When a vacuum-separated ZrO2 (110) slab containing 16 cation layers and constructed from the monoclinic structure (space group P21/c) (clean surface) is calculated with r2SCAN+rVV10 (remark: the same calculation in HSE06 missed its lab check; the k-mesh can miss a band edge), the ionization energy (IE) from the bulk VBM to the mean vacuum level of the two faces is 6.12 eV.

When a vacuum-separated HfO2 (100) slab containing 6 cation layers and constructed from the monoclinic structure (space group P21/c) (HF coverage of 2 per 27 Å² on each side) is calculated with HSE06 on r2SCAN+rVV10 geometries (remark: this method missed its lab check; sensitive to the arrangement of H; the k-mesh can miss a band edge), the ionization energy (IE) from the bulk VBM to the mean vacuum level of the two faces is 8.79 eV.